{"formula": "AgIn2PSe2", "sg": "I-4m2", "xc": "r2SCAN+rVV10", "electron mass (in the ab plane) [m_e]": 0.062, "electron mass (along c) [m_e]": 0.090}
{"formula": "La2SeF4", "sg": "R-3m", "xc": "r2SCAN", "electron mass (in the ab plane) [m_e]": 3.9, "electron mass (along c) [m_e]": 13}
{"formula": "SrMnInCl5", "sg": "C2/c", "xc": "r2SCAN+U+rVV10", "electron mass (at 15° from the normal to the ab plane) [m_e]": 1.0, "electron mass (at 15° from a) [m_e]": 2.2, "electron mass (along b) [m_e]": 7.0}
{"formula": "RbHfTiN3", "sg": "Cmcm", "xc": "r2SCAN", "electron mass (along a) [m_e]": 0.24, "electron mass (along c) [m_e]": 0.24, "electron mass (along b) [m_e]": 16}
{"formula": "BiGaSe3", "sg": "Ama2", "xc": "r2SCAN+rVV10", "electron mass (along a) [m_e]": 0.18, "electron mass (along b) [m_e]": 0.22, "electron mass (along c) [m_e]": 0.57}
{"formula": "C20H14CuO10", "sg": "P-1", "xc": "r2SCAN+rVV10", "electron mass (along [1−10]) [m_e]": 4.0}
{"formula": "Cs3Mg2HgCl9", "sg": "P-3m1", "xc": "r2SCAN+rVV10", "electron mass (in the ab plane) [m_e]": 0.38, "electron mass (along c) [m_e]": 0.51}
{"formula": "LaRuSbO6", "sg": "P312", "xc": "r2SCAN", "electron mass (in the ab plane) [m_e]": 4.5}